Calculated properties

With DFT-r2SCAN, we obtain for tetragonal Ba$_{3}$Gd$_{2}$O$_{5}$Br$_{2}$ [I4/mmm] an oxygen 2p occupation number per atom of 5.1, a mean energy of the filled oxygen 2p states measured from the valence band edge of -1.48 eV, a bromine 4p occupation number per atom of 5.7 and a mean energy of the filled bromine 4p states measured from the valence band edge of -2.29 eV.